Computed values

PET-OMAD-S (machine-learned potential) gives triclinic Cs4Tl4Te4SeS [P-1] (remark: doubtful: the cell and its end members may not have kept one structure) a formation energy referenced to the C2/m phases of Cs2Tl2Te2S and Cs2Tl2Te2Se of 1.230 meV per atom.